DFT results

Formula & Space group & Method & Modulus of rigidity [GPa] & Young's modulus [GPa] \\
\hline
Ba16 I48 Mn7 Sn1 & P-1, #2 & r2SCAN+U+rVV10 & 9 & 24 \\